crystal, symmetry, functional, result
WPt3, Pmmn, r2SCAN, tungsten 5d density of states at the Fermi energy per eV per tungsten atom 1.01; platinum 5d density of states at the Fermi energy per eV per platinum atom 0.37
cubic ZrPdZnIn, F-43m, r2SCAN, zirconium 4d density of states at the Fermi energy per eV per zirconium atom 0.69; palladium 4d density of states at the Fermi energy per eV per palladium atom 0.18; zinc 3d density of states at the Fermi energy per eV per zinc atom 0.007; indium 5s density of states at the Fermi energy per eV per indium atom 0.022; indium 5p density of states at the Fermi energy per eV per indium atom 0.21
monoclinic La2FeCo3, Cm, r2SCAN, lanthanum 5d density of states at the Fermi energy per eV per lanthanum atom 0.38; lanthanum 4f density of states at the Fermi energy per eV per lanthanum atom 0.066; iron 3d density of states at the Fermi energy per eV per iron atom 0.53; cobalt 3d density of states at the Fermi energy per eV per cobalt atom 0.54
tetragonal Cu12Au3Zn, P4/mmm, r2SCAN, copper 3d density of states at the Fermi energy per eV per copper atom 0.095; gold 5d density of states at the Fermi energy per eV per gold atom 0.090; zinc 3d density of states at the Fermi energy per eV per zinc atom 0.010
hexagonal Zr5InSb3, P63/mcm, r2SCAN, zirconium 4d density of states at the Fermi energy per eV per zirconium atom 0.57; indium 5s density of states at the Fermi energy per eV per indium atom 0.015; indium 5p density of states at the Fermi energy per eV per indium atom 0.13; antimony 5s density of states at the Fermi energy per eV per antimony atom 0.010; antimony 5p density of states at the Fermi energy per eV per antimony atom 0.091
orthorhombic W2MoNiB3, Cmcm, r2SCAN, tungsten 5d density of states at the Fermi energy per eV per tungsten atom 0.47; molybdenum 4d density of states at the Fermi energy per eV per molybdenum atom 0.46; nickel 3d density of states at the Fermi energy per eV per nickel atom 0.36; boron 2p density of states at the Fermi energy per eV per boron atom 0.073
Pd5Sn7, I4mm, r2SCAN, palladium 4d density of states at the Fermi energy per eV per palladium atom 0.18; tin 5s density of states at the Fermi energy per eV per tin atom 0.092; tin 5p density of states at the Fermi energy per eV per tin atom 0.30
tetragonal PdCu4Au5, P4/mmm, r2SCAN, palladium 4d density of states at the Fermi energy per eV per palladium atom 0.34; copper 3d density of states at the Fermi energy per eV per copper atom 0.10; gold 5d density of states at the Fermi energy per eV per gold atom 0.088
tetragonal SrIn2Bi, P4/mmm, r²SCAN+rVV10, strontium 4d density of states at the Fermi energy per eV per strontium atom 0.28; indium 5s density of states at the Fermi energy per eV per indium atom 0.11; indium 5p density of states at the Fermi energy per eV per indium atom 0.37; bismuth 6s density of states at the Fermi energy per eV per bismuth atom 0.040; bismuth 6p density of states at the Fermi energy per eV per bismuth atom 0.34
orthorhombic USe2Br, Cmcm, r²SCAN+rVV10, uranium 6d density of states at the Fermi energy per eV per uranium atom 0.062; uranium 5f density of states at the Fermi energy per eV per uranium atom 0.89; selenium 4p density of states at the Fermi energy per eV per selenium atom 0.21; bromine 4p density of states at the Fermi energy per eV per bromine atom 0.041
orthorhombic BaSr2Pt, Cmcm, r²SCAN+rVV10, barium 5d density of states at the Fermi energy per eV per barium atom 0.66; strontium 4d density of states at the Fermi energy per eV per strontium atom 0.45; platinum 5d density of states at the Fermi energy per eV per platinum atom 0.065
Ti6ZnIn, P4/mmm, r2SCAN, titanium 3d density of states at the Fermi energy per eV per titanium atom 0.97; zinc 3d density of states at the Fermi energy per eV per zinc atom 0.018; indium 5s density of states at the Fermi energy per eV per indium atom 0.008; indium 5p density of states at the Fermi energy per eV per indium atom 0.10
orthorhombic YZnTe2, Amm2, r²SCAN+rVV10, yttrium 4d density of states at the Fermi energy per eV per yttrium atom 0.31; zinc 3d density of states at the Fermi energy per eV per zinc atom 0.005; tellurium 5s density of states at the Fermi energy per eV per tellurium atom 0.004; tellurium 5p density of states at the Fermi energy per eV per tellurium atom 0.12
orthorhombic Y3Cu4Zn4, Immm, r2SCAN, yttrium 4d density of states at the Fermi energy per eV per yttrium atom 1.43; copper 3d density of states at the Fermi energy per eV per copper atom 0.098; zinc 3d density of states at the Fermi energy per eV per zinc atom 0.013
tetragonal MgZr8, I4/mmm, r2SCAN, zirconium 4d density of states at the Fermi energy per eV per zirconium atom 0.91
cubic CuZnGa, F-43m, r2SCAN, copper 3d density of states at the Fermi energy per eV per copper atom 0.080; zinc 3d density of states at the Fermi energy per eV per zinc atom 0.012; gallium 4s density of states at the Fermi energy per eV per gallium atom 0.070; gallium 4p density of states at the Fermi energy per eV per gallium atom 0.53